Calculated properties

formula  space group  method  ratio of the second-smallest to the smallest plasma frequency
tetragonal CsP2Pt3Ru  P4/nmm, no. 129  DFT-PBEsol  9.5